Calculated properties

Q: What does r2SCAN give for Li3Y3Pd2PtSi3 [Imm2, no. 44]?
A: The mass per unit volume is 6.489 g/cm^3, the mean NN distance is 2.761 Å, the lattice parameter a is 4.542 Å, the lattice constant b is 13.65 Å, the cell length c is 6.434 Å and the average distance from the Y site to its 8 nearest neighbors is 2.785 Å.

Q: What does MS2 give for Y3Sc3RhPbSi [P-6, no. 174] ((0001) in-plane biaxial strain of -2.4%) (remark: doubtful: the average over energy may be far from the value at the Fermi level itself, and can even change the other way)?
A: The density of electronic states g(E) within roughly 0.2 eV on either side of the Fermi level is 1.018 states/eV per atom.

Q: What does r2SCAN give for Ag9Cu [P4/m, no. 83] ((100) in-plane biaxial strain of -1.5%)?
A: The density of electronic states g(E) within roughly 0.2 eV on either side of the Fermi level is 0.259 states/eV per atom, the strain energy Es is 2.653 meV per atom and the direction-averaged in-plane stress σip (positive for tension) is -1.694 GPa.

Task: estimate the HSE06 result for CrRuIrGa [R3m, no. 160] (+1% uniaxial strain parallel to [1-100]) (remark: doubtful: the result may have an error that comes from the set-up or the analysis).
Answer: highest spin moment of any atom 2.669 μB

Task: estimate the PBEsol result for CoNi2Al [P4/mmm, no. 123] (same cell size and shape as CoNi2Ga).
Answer: density of electronic states g(E) within roughly 0.2 eV on either side of the Fermi level 1.061 states/eV per atom, Fermi velocity averaged over the Fermi surface 2.129 10⁵ m/s, spin polarisation of the electronic states near the Fermi level -65.91 %, highest spin moment of any atom 1.138 μB, magnetocrystalline anisotropy per atom (positive favours an easy axis over an easy plane) 0.120 meV per atom and E_MCA/V (easy axis positive) 1.742 MJ/m³

Q: What does PBEsol give for M'-LuTaO4 [P2/c] (+0.75% biaxial strain in the (010) plane)?
A: The hole effective mass (harmonic mean over directions) is 1.884 mₑ, the 50th-percentile optical transition energy is 8.424 eV, the strain energy Es is 1.305 meV per atom and the direction-averaged in-plane stress σip (positive for tension) is 2.576 GPa.

Task: estimate the PET-OMat-S (machine-learned potential) result for Mg3CdHf4Pd6 [Pm, no. 6].
Answer: volume 19.1 Å³ per atom

Experiment gives AgAlO2 (β, cristobalite type) a band gap of 2.95 eV.
Q: What does DD-RSH-CAM give for AgAlO2 [P6_3/mmc, no. 194]?
A: The calculated VBM–CBM gap is 3.50 eV.